DFT results

slab model of the tetragonal HfO$_2$ (101) surface (P42/nmc, free-standing, 5 cation layers), planes indexed using lattice constants 3.6, 3.6, 5.2 Å, after adsorption of 1 NH$_3$ on each face of the 45 Å² cell; LDA on r²SCAN+rVV10 geometries (remark: not checked against measurements); parent-crystal ΔE vs. bulk monoclinic (P21/c) 114.6 meV per cation
a free-standing (001) film of 2 cation layers cut from polar orthorhombic (Pca21) Hf0.5Zr0.5O2, polar axis c, Hf and Zr in alternate planes, bare, faces named by its polarization as cut; one-shot HSE06 on r²SCAN+rVV10 orbitals and geometries (remark: not checked against measurements); parent-crystal ΔE vs. bulk monoclinic (P21/c) 66.7 meV per cation
slab model of the tetragonal ZrO$_2$ (001) surface (P42/nmc, free-standing, 6 cation layers), planes indexed using lattice constants 3.6, 3.6, 5.2 Å, after adsorption of 1 H$_2$O on each face of the 26 Å² cell; LDA on r²SCAN+rVV10 geometries (remark: not checked against measurements); parent-crystal ΔE vs. bulk monoclinic (P21/c) 54.7 meV per cation